Relaxed structures from a DFT study of interstitial O near the interface of SiO2 on the polar faces of 4H-SiC

They can include metastable forms and reference structures, such as a clean host or a free molecule. Learned potentials proposed many of the starting structures, and made any amorphous part.

A periodic cell (C91H8O64Si120), relaxed in r2SCAN:
283
Lattice="11.0972 0 0 -0.4268 11.089 0 -0.8096 0.6209 25.9901" pbc="T T T"
C 4.058 4.628 0.504
C 4.926 1.629 0.648
C 3.168 7.62 0.621
C 7.957 1.035 0.732
C 0.969 5.296 0.723
C 6.155 6.857 0.696
C 8.272 9.02 0.699
C 10.845 0.107 0.755
C 1.882 2.378 0.755
C 10.01 3.046 0.779
C 7.031 3.884 0.772
C 9.181 6.06 0.813
C 0.18 8.284 0.796
C 5.299 9.811 0.782
C 2.313 10.555 0.753
Si 3.622 2.894 1.232
Si 2.752 5.848 1.165
Si 6.592 2.17 1.343
Si 5.736 5.124 1.289
Si 7.851 7.314 1.348
Si 4.875 8.079 1.328
Si 1.893 8.812 1.335
Si 7.03 10.315 1.266
Si 1.455 0.657 1.371
Si 0.602 3.574 1.378
Si 8.735 4.311 1.386
Si -0.228 6.58 1.43
Si 9.979 9.495 1.37
Si 4.029 11.037 1.358
Si 9.629 1.36 1.489
C 2.75 5.839 3.123
C 6.594 2.148 3.231
C 3.618 2.896 3.161
C 5.729 5.107 3.191
C 7.875 7.314 3.231
C 4.878 8.067 3.213
C 1.904 8.801 3.224
C 7.033 10.308 3.189
C 4.034 11.032 3.237
C 1.466 0.666 3.252
C 9.6 1.386 3.325
C 0.616 3.606 3.258
C 8.734 4.352 3.26
C -0.223 6.568 3.284
C 9.998 9.518 3.253
Si 3.183 1.175 3.849
Si 5.31 3.384 3.838
Si 2.337 4.122 3.818
Si 4.449 6.336 3.82
Si 1.495 7.068 3.846
Si 6.592 8.567 3.833
Si 6.17 0.428 3.856
Si 0.208 1.893 3.915
Si 8.298 2.63 3.889
Si 10.444 4.84 3.89
Si 7.438 5.59 3.853
Si 9.581 7.801 3.883
Si 3.606 9.303 3.857
Si 0.619 10.023 3.87
Si 8.726 10.75 3.894
C 5.315 3.38 5.74
C 2.34 4.122 5.734
C 7.444 5.594 5.747
C 4.457 6.339 5.727
C 1.492 7.071 5.744
C 6.594 8.563 5.734
C 6.173 0.421 5.751
C 3.186 1.171 5.75
C 0.201 1.897 5.792
C 8.299 2.633 5.772
C 10.442 4.848 5.771
C 9.586 7.806 5.766
C 3.61 9.303 5.752
C 0.624 10.028 5.763
C 8.727 10.759 5.777
Si 1.484 0.667 6.393
Si 9.582 1.401 6.393
Si 6.588 2.142 6.382
Si 3.614 2.891 6.378
Si 0.635 3.626 6.387
Si 8.729 4.361 6.38
Si 5.734 5.107 6.365
Si 2.763 5.843 6.375
Si -0.219 6.577 6.374
Si 7.87 7.324 6.366
Si 4.887 8.066 6.363
Si 1.909 8.797 6.38
Si 10.014 9.532 6.389
Si 7.017 10.28 6.389
Si 4.04 11.027 6.382
C 7.872 7.331 8.247
C 1.486 0.67 8.279
C 9.583 1.405 8.272
C 6.589 2.14 8.272
C 3.618 2.886 8.275
C 0.637 3.627 8.273
C 8.733 4.362 8.26
C 5.736 5.109 8.254
C 2.761 5.844 8.27
C -0.218 6.581 8.255
C 4.889 8.068 8.256
C 1.911 8.799 8.269
C 10.018 9.54 8.27
C 7.018 10.286 8.277
C 4.041 11.026 8.279
Si 7.878 0.922 8.916
Si 4.889 1.657 8.937
Si 1.917 2.399 8.913
Si 10.024 3.126 8.892
Si 7.013 3.867 8.874
Si 4.033 4.609 8.907
Si 1.057 5.35 8.907
Si 9.161 6.101 8.86
Si 6.165 6.837 8.882
Si 3.192 7.568 8.906
Si 0.202 8.304 8.893
Si 8.303 9.056 8.89
Si 5.314 9.788 8.914
Si 2.339 10.524 8.905
Si -0.655 11.269 8.898
C 7.009 3.865 10.745
C 9.157 6.106 10.727
C 7.885 0.928 10.822
C 1.923 2.403 10.812
C 10.027 3.126 10.783
C 4.031 4.61 10.807
C 1.058 5.346 10.811
C 6.164 6.842 10.772
C 3.197 7.571 10.811
C 0.201 8.3 10.782
C 8.305 9.066 10.776
C 5.317 9.791 10.818
C 2.341 10.524 10.792
C -0.65 11.275 10.783
C 4.892 1.657 10.868
Si 8.721 4.374 11.304
Si 1.488 0.672 11.397
Si 9.6 1.41 11.447
Si 0.631 3.616 11.438
Si 5.75 5.106 11.374
Si 2.766 5.849 11.445
Si -0.244 6.568 11.394
Si 7.879 7.334 11.364
Si 1.906 8.803 11.411
Si 10.023 9.548 11.386
Si 7.025 10.29 11.435
Si 6.62 2.165 11.467
Si 3.611 2.903 11.496
Si 4.902 8.069 11.456
Si 4.032 11.003 11.477
C 8.705 4.389 13.111
C 5.764 5.108 13.23
C 7.886 7.342 13.228
C 1.504 0.667 13.252
C 0.624 3.6 13.35
C -0.257 6.548 13.292
C 1.892 8.803 13.284
C 10.032 9.547 13.255
C 7.025 10.3 13.326
C 9.625 1.405 13.381
C 6.639 2.171 13.396
C 2.777 5.867 13.351
C 4.915 8.068 13.398
C 4.031 10.984 13.398
C 3.61 2.923 13.467
Si 10.349 4.798 13.846
Si 7.48 5.61 13.804
Si 9.594 7.813 13.833
Si 4.527 6.316 13.917
Si 1.437 7.091 13.895
Si 6.652 8.563 13.95
Si 0.631 10.041 13.878
Si 8.748 10.756 13.924
Si 6.17 0.436 13.974
Si 3.181 1.147 13.965
Si 0.257 1.852 13.968
Si 8.412 2.755 13.959
Si 5.376 3.429 13.963
Si 2.273 4.193 14.032
Si 3.561 9.227 14.032
H 7.576 5.559 15.288
H 1.269 7.167 15.341
C 9.599 3.841 15.433
O 4.769 6.17 15.544
O 9.519 7.92 15.463
O 0.678 10.203 15.524
O 6.048 0.457 15.589
O 2.967 1.016 15.595
O 0.444 1.649 15.627
O 5.573 3.658 15.588
O 1.965 4.489 15.639
O 6.977 8.57 15.582
O 3.329 8.948 15.649
O 8.748 10.498 15.558
Si 8.478 8.988 16.128
Si 1.532 0.539 16.214
Si 5.194 4.934 16.521
O 9.788 3.857 16.593
Si 2.391 5.13 17.081
O 2.446 6.747 17.082
Si 3.073 8.248 17.109
Si 6.208 0.761 17.157
O 7.449 1.777 17.338
H 10.425 1.863 17.326
O 3.868 4.538 17.362
O 6.234 5.316 17.692
O 8.744 8.908 17.694
O 4.876 1.476 17.762
O 4.53 8.182 17.79
O 1.207 11.502 17.816
O 6.058 10.407 17.852
O 9.988 1.514 18.11
O 2.077 9.106 18.057
O 1.503 4.603 18.323
Si 8.544 2.115 18.482
Si 5.56 9.079 18.639
O 8.534 3.702 18.797
O 8.887 6.443 18.758
Si 1.461 10.325 18.934
Si 8.365 7.967 18.953
O 6.757 8.084 19.062
Si 4.519 2.236 19.157
O 2.945 2.597 19.272
Si 5.803 5.083 19.282
O 5.427 3.52 19.44
Si 1.849 3.717 19.649
Si 8.59 5.085 19.615
O 0.045 10.016 19.638
H 4.714 5.961 19.699
O 8.069 1.299 19.805
O 4.831 9.578 19.976
O 0.462 3.062 20.17
O 7.104 5.332 20.221
O 2.482 10.673 20.165
O 4.927 1.188 20.312
O 9.036 8.588 20.273
Si 4.032 10.78 20.675
O 9.71 4.91 20.764
Si 10.087 9.683 20.817
O 2.421 4.631 20.89
Si 8.641 1.117 21.297
Si -0.57 3.615 21.307
O 9.26 10.966 21.355
O 9.479 2.456 21.691
O 1.042 6.672 21.758
O -0.215 9.011 22.06
Si 1.633 5.221 22.186
O 4.494 10.666 22.227
O 7.343 0.902 22.26
O 0.39 4.191 22.508
Si 0.196 7.627 22.754
Si 5.6 11.5 23.086
O 9.96 6.803 23.209
O 2.515 5.488 23.519
O 5.208 1.55 23.854
O 1.148 7.909 24.042
O 8.83 4.457 24.096
O 4.115 3.693 24.227
O 9.764 2.03 24.307
O 5.071 5.985 24.308
O 3.938 8.183 24.265
O 6.683 8.228 24.277
O 2.384 10.114 24.332
O 8.692 10.377 24.33
O 6.129 10.62 24.322
O -0.009 11.226 24.331
O 2.607 1.585 24.369
Si 9.588 5.874 24.47
Si 3.673 5.167 24.608
Si 4.063 2.199 24.757
Si 5.32 7.506 24.816
Si 2.442 8.558 24.761
Si 7.308 9.658 24.836
Si 1.491 11.315 24.9
Si 9.624 11.623 24.88
Si 8.796 3.118 25.04
O 7.447 2.131 25.322
O -0.095 5.659 25.283
O 8.546 6.757 25.355
H 0.993 3.013 25.649
H 6.254 4.494 25.668
H -0.65 8.856 25.691
H 4.457 10.442 25.68

A periodic cell (C91H8O64Si120, charge -1, net moment 1 μB), relaxed in r2SCAN:
283
Lattice="11.0972 0 0 -0.4268 11.089 0 -0.8096 0.6209 25.9901" pbc="T T T"
C 4.069 4.633 0.496
C 4.942 1.633 0.638
C 3.178 7.626 0.621
C 7.97 1.044 0.733
C 1.897 2.382 0.749
C 0.981 5.299 0.725
C 6.168 6.86 0.692
C 8.285 9.027 0.694
C 10.859 0.109 0.755
C 10.02 3.054 0.775
C 7.039 3.891 0.772
C 9.191 6.065 0.809
C 0.191 8.288 0.796
C 5.311 9.814 0.777
C 2.325 10.561 0.752
Si 3.636 2.898 1.228
Si 2.766 5.852 1.17
Si 6.601 2.177 1.345
Si 5.743 5.129 1.293
Si 7.862 7.321 1.348
Si 4.888 8.081 1.331
Si 1.902 8.818 1.336
Si 7.042 10.318 1.271
Si 1.464 0.664 1.376
Si 0.614 3.572 1.38
Si 8.745 4.316 1.383
Si -0.217 6.585 1.432
Si 9.99 9.499 1.372
Si 4.042 11.044 1.355
Si 9.647 1.365 1.491
C 2.761 5.839 3.123
C 6.601 2.149 3.229
C 3.627 2.897 3.158
C 5.738 5.11 3.193
C 7.884 7.316 3.231
C 4.887 8.07 3.213
C 1.914 8.801 3.224
C 7.043 10.306 3.188
C 4.045 11.036 3.233
C 1.479 0.666 3.255
C 9.609 1.387 3.325
C 0.626 3.607 3.257
C 8.745 4.353 3.257
C -0.214 6.571 3.283
C 10.009 9.52 3.255
Si 5.319 3.384 3.835
Si 2.346 4.124 3.818
Si 4.458 6.339 3.817
Si 1.507 7.066 3.847
Si 6.6 8.569 3.829
Si 6.184 0.426 3.856
Si 3.194 1.176 3.85
Si 0.218 1.893 3.908
Si 8.306 2.627 3.887
Si 10.456 4.841 3.888
Si 7.448 5.59 3.852
Si 9.591 7.801 3.882
Si 3.617 9.305 3.859
Si 0.631 10.025 3.873
Si 8.733 10.753 3.892
C 5.324 3.377 5.741
C 2.353 4.12 5.733
C 7.454 5.591 5.746
C 4.467 6.337 5.727
C 1.503 7.069 5.746
C 6.605 8.559 5.734
C 6.182 0.415 5.751
C 3.197 1.169 5.755
C 0.213 1.894 5.789
C 8.308 2.63 5.769
C 10.453 4.845 5.769
C 9.597 7.803 5.768
C 3.62 9.299 5.754
C 0.634 10.025 5.769
C 8.737 10.753 5.775
Si 1.495 0.665 6.397
Si 9.591 1.395 6.386
Si 6.598 2.137 6.379
Si 3.624 2.889 6.382
Si 0.649 3.625 6.382
Si 8.738 4.357 6.375
Si 5.743 5.105 6.362
Si 2.773 5.84 6.38
Si -0.207 6.572 6.373
Si 7.879 7.321 6.365
Si 4.897 8.062 6.366
Si 1.921 8.795 6.383
Si 10.023 9.529 6.39
Si 7.027 10.275 6.389
Si 4.048 11.021 6.384
C 7.876 7.326 8.247
C 1.492 0.671 8.289
C 9.589 1.396 8.264
C 6.591 2.13 8.268
C 3.622 2.885 8.287
C 0.649 3.626 8.266
C 8.741 4.354 8.257
C 5.741 5.107 8.253
C 2.772 5.839 8.281
C -0.207 6.578 8.256
C 4.897 8.062 8.264
C 1.919 8.796 8.275
C 10.022 9.536 8.275
C 7.025 10.277 8.281
C 4.046 11.019 8.284
Si 9.169 6.099 8.849
Si 7.883 0.915 8.911
Si 4.89 1.65 8.937
Si 1.919 2.402 8.927
Si 10.042 3.113 8.871
Si 7.011 3.86 8.86
Si 4.047 4.608 8.922
Si 1.065 5.344 8.911
Si 6.173 6.829 8.892
Si 3.2 7.564 8.914
Si 0.209 8.303 8.894
Si 8.308 9.046 8.897
Si 5.319 9.782 8.917
Si 2.342 10.522 8.911
Si -0.651 11.265 8.9
C 10.048 3.102 10.746
C 7.003 3.849 10.725
C 9.166 6.097 10.712
C 7.885 0.916 10.82
C 1.916 2.413 10.837
C 4.051 4.61 10.833
C 1.062 5.342 10.822
C 6.176 6.83 10.791
C 3.201 7.567 10.823
C 0.206 8.3 10.781
C 8.308 9.049 10.789
C 5.316 9.782 10.825
C 2.335 10.525 10.803
C -0.652 11.27 10.789
C 4.883 1.647 10.866
Si 8.735 4.343 11.217
Si 1.481 0.678 11.41
Si 9.602 1.408 11.441
Si 6.606 2.152 11.448
Si 5.783 5.097 11.411
Si -0.242 6.572 11.387
Si 7.893 7.309 11.386
Si 1.906 8.801 11.417
Si 10.026 9.542 11.388
Si 7.028 10.274 11.436
Si 3.612 2.902 11.504
Si 0.61 3.624 11.471
Si 2.775 5.843 11.459
Si 4.91 8.057 11.467
Si 4.028 10.995 11.478
C 8.737 4.308 12.975
C 1.487 0.684 13.269
C 5.833 5.095 13.297
C -0.26 6.568 13.269
C 7.918 7.302 13.268
C 1.891 8.803 13.296
C 10.036 9.56 13.26
C 7.026 10.276 13.328
C 9.6 1.408 13.398
C 6.618 2.146 13.377
C 0.573 3.639 13.434
C 2.79 5.86 13.368
C 4.926 8.055 13.413
C 4.022 10.974 13.405
C 3.603 2.922 13.471
Si 9.614 7.829 13.834
Si 8.354 2.739 13.855
Si 10.257 4.881 13.889
Si 7.647 5.524 13.859
Si 4.557 6.301 13.934
Si 1.435 7.082 13.893
Si 0.631 10.051 13.888
Si 8.741 10.757 13.919
Si 6.166 0.411 13.965
Si 3.172 1.15 13.967
Si 0.225 1.878 13.992
Si 5.373 3.414 13.971
Si 6.669 8.531 13.958
Si 3.565 9.215 14.038
Si 2.265 4.194 14.053
C 8.878 4.847 15.323
H 1.257 7.145 15.34
O 8.604 3.4 15.385
O 9.551 7.946 15.472
O 0.679 10.21 15.538
O 6.054 0.421 15.584
O 2.959 1.03 15.6
O 5.527 3.627 15.607
O 4.778 6.165 15.57
O 6.996 8.557 15.596
O 8.745 10.512 15.557
O 0.428 1.654 15.653
O 2.018 4.466 15.674
O 3.335 8.937 15.661
Si 8.494 9.002 16.126
Si 1.531 0.548 16.224
H 8.951 5.216 16.34
Si 5.194 4.916 16.529
H 10.34 1.766 17.034
Si 2.408 5.124 17.108
O 2.428 6.741 17.104
Si 3.076 8.233 17.115
Si 6.184 0.723 17.151
O 7.384 1.762 17.37
O 3.892 4.569 17.429
O 4.833 1.417 17.741
O 6.28 5.291 17.663
O 8.753 8.947 17.697
O 4.532 8.141 17.802
O 1.226 11.505 17.827
O 9.986 1.529 17.904
O 6.045 10.376 17.863
O 2.095 9.103 18.069
O 1.507 4.571 18.335
Si 8.588 2.157 18.365
O 8.714 3.777 18.509
Si 5.564 9.041 18.645
O 8.947 6.476 18.706
Si 8.389 7.984 18.94
Si 1.481 10.326 18.938
Si 4.551 2.195 19.139
O 6.777 8.056 19.054
O 2.993 2.591 19.298
Si 5.882 5.021 19.252
O 5.498 3.459 19.387
Si 8.696 5.066 19.486
O 0.065 10.017 19.643
Si 1.883 3.697 19.662
H 4.826 5.902 19.74
O 8.185 1.46 19.776
O 4.838 9.527 19.991
O 7.222 5.217 20.142
O 0.525 2.993 20.201
O 2.506 10.669 20.17
O 4.982 1.146 20.283
O 9.049 8.592 20.27
O 9.798 4.863 20.644
Si 4.06 10.754 20.675
Si -1.002 9.694 20.815
O 2.437 4.649 20.881
Si 8.675 1.168 21.278
Si -0.516 3.602 21.3
O 9.26 10.987 21.311
O 9.528 2.474 21.74
O 1.057 6.7 21.748
O -0.221 9.025 22.066
O 7.351 0.93 22.201
Si 1.657 5.251 22.179
O 4.525 10.664 22.224
O 0.413 4.222 22.496
Si 0.204 7.639 22.757
Si 5.628 11.524 23.068
O 9.974 6.8 23.199
O 2.539 5.515 23.506
O 5.222 1.574 23.821
O 1.156 7.92 24.039
O 8.849 4.461 24.087
O 4.115 3.702 24.211
O 9.772 2.033 24.315
O 5.086 5.993 24.299
O 3.945 8.186 24.264
O 6.683 8.25 24.268
O 2.393 10.119 24.325
O 8.713 10.38 24.32
O 6.168 10.655 24.302
O 0.007 11.239 24.326
O 2.627 1.585 24.356
Si 9.6 5.879 24.471
Si 3.688 5.177 24.609
Si 4.079 2.207 24.749
Si 5.329 7.514 24.819
Si 2.451 8.565 24.768
Si 7.324 9.672 24.834
Si 1.506 11.321 24.903
Si 9.64 11.626 24.887
Si 8.805 3.126 25.043
O 7.45 2.147 25.317
O -0.082 5.672 25.279
O 8.555 6.766 25.347
H 1.005 3.015 25.644
H 6.263 4.499 25.667
H -0.64 8.862 25.691
H 4.469 10.444 25.674

A periodic cell (C91H8O64Si120, charge -2), relaxed in r2SCAN:
283
Lattice="11.0972 0 0 -0.4268 11.089 0 -0.8096 0.6209 25.9901" pbc="T T T"
C 4.058 4.632 0.493
C 4.933 1.631 0.635
C 3.168 7.625 0.622
C 7.96 1.044 0.734
C 1.889 2.381 0.745
C 0.972 5.296 0.727
C 6.161 6.858 0.69
C 8.276 9.025 0.692
C 10.849 0.107 0.753
C 10.009 3.054 0.772
C 7.028 3.89 0.771
C 9.181 6.064 0.809
C 0.18 8.287 0.794
C 5.301 9.812 0.778
C 2.314 10.561 0.752
Si 3.627 2.897 1.228
Si 2.759 5.85 1.175
Si 6.59 2.178 1.348
Si 5.731 5.127 1.297
Si 4.88 8.078 1.336
Si 1.891 8.817 1.337
Si 7.033 10.315 1.277
Si 1.453 0.666 1.379
Si 0.605 3.567 1.383
Si 8.733 4.314 1.382
Si -0.228 6.585 1.434
Si 7.852 7.321 1.351
Si 9.98 9.498 1.374
Si 4.032 11.043 1.356
Si 9.64 1.365 1.494
C 2.754 5.837 3.123
C 6.591 2.148 3.229
C 3.617 2.896 3.159
C 5.73 5.109 3.194
C 7.876 7.314 3.232
C 4.878 8.069 3.215
C 1.906 8.8 3.223
C 7.035 10.302 3.19
C 4.038 11.035 3.232
C 1.472 0.664 3.256
C 9.599 1.386 3.326
C 0.617 3.605 3.256
C 8.737 4.35 3.255
C -0.222 6.571 3.282
C 10.001 9.52 3.256
Si 5.312 3.383 3.834
Si 2.336 4.123 3.818
Si 4.451 6.338 3.817
Si 1.5 7.063 3.847
Si 6.591 8.568 3.829
Si 6.178 0.424 3.858
Si 3.187 1.174 3.851
Si 0.21 1.892 3.904
Si 8.297 2.623 3.888
Si 10.449 4.84 3.889
Si 7.442 5.589 3.855
Si 9.584 7.799 3.883
Si 3.611 9.304 3.861
Si 0.625 10.024 3.874
Si 8.724 10.754 3.893
C 5.323 3.377 5.74
C 2.351 4.12 5.733
C 7.453 5.591 5.747
C 4.467 6.336 5.728
C 1.5 7.069 5.746
C 6.604 8.558 5.735
C 6.18 0.415 5.751
C 3.196 1.168 5.755
C 0.211 1.894 5.788
C 8.307 2.631 5.77
C 10.45 4.845 5.769
C 9.595 7.804 5.769
C 3.618 9.298 5.754
C 0.632 10.025 5.77
C 8.736 10.753 5.777
Si 1.492 0.664 6.398
Si 9.588 1.395 6.387
Si 6.595 2.136 6.381
Si 3.623 2.888 6.382
Si 0.646 3.625 6.383
Si 8.736 4.358 6.377
Si 5.742 5.104 6.363
Si 2.77 5.839 6.381
Si -0.21 6.571 6.376
Si 7.877 7.319 6.367
Si 4.895 8.062 6.368
Si 1.919 8.794 6.384
Si 10.02 9.529 6.392
Si 7.024 10.276 6.39
Si 4.046 11.02 6.386
C 7.869 7.323 8.249
C 1.486 0.668 8.29
C 9.583 1.394 8.266
C 6.585 2.129 8.271
C 3.616 2.882 8.287
C 0.643 3.624 8.268
C 8.735 4.352 8.26
C 5.736 5.104 8.255
C 2.767 5.837 8.281
C -0.213 6.576 8.259
C 4.891 8.06 8.266
C 1.912 8.794 8.277
C 10.016 9.533 8.278
C 7.02 10.275 8.283
C 4.041 11.016 8.287
Si 7.876 0.913 8.913
Si 4.883 1.647 8.94
Si 1.913 2.4 8.928
Si 10.035 3.112 8.875
Si 7.005 3.857 8.865
Si 4.039 4.605 8.923
Si 1.059 5.341 8.913
Si 9.162 6.096 8.853
Si 6.166 6.827 8.896
Si 3.193 7.561 8.915
Si 0.203 8.3 8.898
Si 8.301 9.042 8.901
Si 5.314 9.78 8.919
Si 2.335 10.52 8.912
Si -0.657 11.263 8.902
C 10.036 3.099 10.75
C 6.993 3.845 10.731
C 9.154 6.091 10.716
C 7.875 0.912 10.824
C 1.907 2.407 10.835
C 4.038 4.604 10.83
C 1.05 5.336 10.824
C 6.166 6.825 10.794
C 3.191 7.563 10.823
C 0.196 8.295 10.784
C 8.297 9.044 10.792
C 5.305 9.777 10.827
C 2.325 10.52 10.805
C -0.663 11.264 10.791
C 4.874 1.642 10.867
Si 8.724 4.34 11.227
Si 1.471 0.675 11.411
Si 9.594 1.407 11.445
Si 5.771 5.092 11.415
Si -0.255 6.569 11.391
Si 7.885 7.304 11.394
Si 1.897 8.795 11.417
Si 10.016 9.536 11.392
Si 7.019 10.269 11.439
Si 6.597 2.151 11.454
Si 3.603 2.899 11.502
Si 0.601 3.615 11.472
Si 2.765 5.837 11.458
Si 4.903 8.051 11.469
Si 4.019 10.992 11.476
C 8.733 4.309 12.986
C 1.483 0.679 13.272
C 5.825 5.091 13.298
C -0.264 6.565 13.273
C 7.914 7.3 13.274
C 1.886 8.799 13.299
C 10.03 9.559 13.265
C 7.021 10.275 13.332
C 9.595 1.407 13.402
C 6.614 2.145 13.384
C 0.569 3.635 13.433
C 2.784 5.856 13.369
C 4.919 8.052 13.417
C 4.018 10.971 13.406
C 3.598 2.919 13.471
Si 9.608 7.824 13.83
Si 8.351 2.74 13.861
Si 10.258 4.881 13.9
Si 7.641 5.526 13.878
Si 4.55 6.297 13.929
Si 1.428 7.077 13.892
Si 0.626 10.047 13.887
Si 8.736 10.758 13.92
Si 6.162 0.41 13.964
Si 3.168 1.147 13.964
Si 0.22 1.875 13.986
Si 5.366 3.412 13.966
Si 2.26 4.189 14.047
Si 6.664 8.527 13.957
Si 3.561 9.213 14.036
C 8.895 4.851 15.33
H 1.256 7.145 15.34
O 8.615 3.4 15.394
O 9.551 7.947 15.473
O 0.677 10.207 15.541
O 6.042 0.414 15.586
O 2.958 1.028 15.601
O 5.51 3.619 15.61
O 4.759 6.161 15.572
O 6.993 8.559 15.6
O 8.741 10.514 15.562
O 0.425 1.653 15.653
O 2.029 4.455 15.677
O 3.332 8.939 15.665
Si 8.493 9.001 16.121
Si 1.528 0.546 16.219
H 8.971 5.218 16.348
Si 5.188 4.914 16.523
H 10.336 1.761 17.025
Si 6.177 0.72 17.148
Si 2.409 5.12 17.105
O 2.422 6.738 17.111
Si 3.07 8.23 17.111
O 7.374 1.761 17.371
O 3.893 4.574 17.441
O 4.826 1.41 17.746
O 6.276 5.287 17.66
O 8.749 8.945 17.696
O 4.525 8.14 17.805
O 1.223 11.503 17.825
O 9.981 1.53 17.897
O 6.042 10.376 17.866
O 2.088 9.098 18.071
O 1.502 4.568 18.332
Si 8.582 2.154 18.359
O 8.707 3.773 18.512
Si 5.559 9.04 18.642
O 8.941 6.473 18.707
Si 8.384 7.983 18.935
Si 1.476 10.325 18.934
Si 4.545 2.193 19.141
O 6.773 8.055 19.054
Si 5.874 5.018 19.245
O 2.987 2.589 19.301
O 5.493 3.456 19.39
Si 8.688 5.064 19.485
O 0.06 10.018 19.643
Si 1.877 3.696 19.659
H 4.82 5.9 19.736
O 8.182 1.453 19.771
O 4.836 9.528 19.99
O 7.213 5.216 20.139
O 0.518 2.993 20.197
O 2.501 10.665 20.168
O 4.973 1.146 20.289
O 9.046 8.587 20.267
O 9.789 4.86 20.644
Si 4.055 10.751 20.676
Si 10.091 9.69 20.814
O 2.429 4.648 20.879
Si 8.667 1.164 21.275
Si -0.523 3.599 21.299
O 9.251 10.981 21.308
O 9.521 2.469 21.734
O 1.046 6.694 21.746
O -0.227 9.021 22.063
O 7.341 0.927 22.194
Si 1.65 5.248 22.18
O 4.521 10.657 22.223
O 0.408 4.216 22.493
Si 0.196 7.635 22.76
Si 5.619 11.524 23.069
O 9.964 6.798 23.198
O 2.533 5.51 23.503
O 5.207 1.575 23.809
O 1.152 7.915 24.035
O 8.845 4.459 24.08
O 4.108 3.701 24.208
O 9.755 2.03 24.311
O 5.075 5.995 24.291
O 3.935 8.189 24.263
O 6.669 8.254 24.262
O 2.378 10.118 24.32
O 8.702 10.379 24.313
O 6.161 10.659 24.303
O -0.004 11.242 24.323
O 2.617 1.583 24.351
Si 9.589 5.878 24.474
Si 3.68 5.175 24.613
Si 4.069 2.206 24.751
Si 5.319 7.514 24.821
Si 2.442 8.567 24.774
Si 7.315 9.672 24.837
Si 1.495 11.321 24.907
Si 9.629 11.625 24.889
Si 8.792 3.126 25.045
O 7.436 2.151 25.314
O -0.092 5.674 25.278
O 8.541 6.765 25.344
H 0.995 3.014 25.641
H 6.251 4.497 25.667
H -0.652 8.86 25.689
H 4.458 10.445 25.676
